{"formula": "gaseous RuCl(CO)4", "case": "name: tetracarbonylchlororuthenium", "xc": "G0W0@ωB97X-D3(BJ)//ωB97X-D3(BJ)", "remark": "not checked against measurements", "binding energy of occupied level 19, counted from the highest, with levels of like energy grouped [eV]": 20.0, "binding energy of occupied level 20, counted from the highest, with levels of like energy grouped [eV]": 23.2, "binding energy of occupied level 21, counted from the highest, with levels of like energy grouped [eV]": 35.8}
{"formula": "third intermediate in the aqueous cleavage of the B-N bond of B(NH2)2-NHB(NH2)2 (a cluster model of boron nitride) by acid hydrolysis with H3O⁺", "case": "3 further explicit waters, etchant at 1 mol/L, associative path; at this point: adduct", "xc": "ωB97M-V/SMD//B3LYP-D4", "Wiberg index of the scissile B–N bond to the leaving group": 0.88, "IAO-derived charge of the boron center [e]": 0.81, "partial charge on the leaving nitrogen from intrinsic atomic orbital analysis [e]": -0.87, "B–O Wiberg index for the newly created bond": 0.88}
{"formula": "Zn on In's site with added H near the interface of amorphous HfO2 on amorphous In2O3", "case": "3.1 Å into the amorphous In2O3 from interface 1", "xc": "HSE", "remark": "one site in one model; includes a wider rearrangement of the stack; its depth differs with its charge; not checked against measurements", "Eb(H) at constant q = 0 (vs. free H atom, Eb > 0 means bound) [eV]": 5.54}
{"formula": "α-cristobalite SiO2(101) with 4.9 F per nm²", "case": "ligand transfer F* + Al(C2H5)3 → C2H5* + AlF(C2H5)2, which hands C2H5 to a top Si atom (originally bonded to 3 O and 1 F), 1.63 nm² cell", "xc": "RPBE//r2SCAN+rVV10", "remark": "not checked against measurements", "reactant adsorption energy before reaction (negative means binding) [eV]": 0.37, "energy change of reaction, separated reactants to products after desorption [eV]": -0.77, "final-state energy before desorption, relative to the separated reactants [eV]": -0.18, "desorption energy of the volatile product [eV]": -0.59}
{"formula": "B in fcc Cu (at the Σ5 (001) twist GB)", "case": "at interstitial sites, 3.13 atoms nm⁻² of solute", "xc": "r²SCAN", "remark": "the solute changed the boundary's structure", "minimum B-Cu internuclear distance [Å]": 2.12, "Bader charge of the B solute [e]": -0.39, "grain boundary expansion relative to the clean boundary, measured along the boundary normal [Å]": 0.07}
{"formula": "H_i near the interfaces of ZrO2 with a SiO2 interlayer on Si(001)", "case": "2.1 Å into the amorphous SiO2 from interface 2, the first interface of SiO2 with ZrO2, bonded to 1 O at charge +1, bonded to 1 Zr at charge -1, Fermi level at the VBM of Si, against H2 molecules", "xc": "HISS", "remark": "one site in one model; not checked against measurements", "formation energy of the +1 charge state [eV]": -0.46, "formation energy of the 0 charge state [eV]": 2.35, "formation energy of the -1 charge state [eV]": 0.89}
{"formula": "Si4O5N2 on Si(001)", "case": "regular Si-Si bond with added 2 H (charge 0; 1.0 Å into the Si from the interface; nearest its centre are Si at 0.7 Å, H at 0.8 Å and O at 2.0 Å) in a stack", "xc": "PBEsol on HSE06 geometries", "remark": "atoms' shifts narrowly missed their lab check; one small model of the interface; a bond of the stack has broken", "initial-state Si 2p XPS shift produced by the defect at a single atomic site 4.5 Å from its center [eV]": -0.08, "initial-state Si 2p XPS shift produced by the defect at a single atomic site 4.6 Å from its center [eV]": -0.06, "initial-state Si 2p XPS shift produced by the defect at a single atomic site 4.7 Å from its center [eV]": 0.00, "initial-state N 1s XPS shift produced by the defect at a single atomic site 4.8 Å from its center [eV]": -0.11, "initial-state Si 2p XPS shift produced by the defect at a single atomic site 5.4 Å from its center [eV]": -0.02, "initial-state Si 2p XPS shift produced by the defect at a single atomic site 5.5 Å from its center [eV]": -0.02}
{"formula": "polar orthorhombic (Pca21) Hf0.5Zr0.5O2", "case": "(101) film at +3% biaxial strain, one quasi-random Hf16Zr16O64 cell, uniform polarization reversal with oxygen crossing the cation planes, through Pbcm", "xc": "LDA", "remark": "the same calculation in r2SCAN+rVV10 missed its lab check; real films switch at far lower fields", "forward intrinsic coercive field (maximum-slope estimate from the switching path) [MV/cm]": 19.0, "intrinsic coercive field from max. dE/dP along the path, backward switching [MV/cm]": 18.9}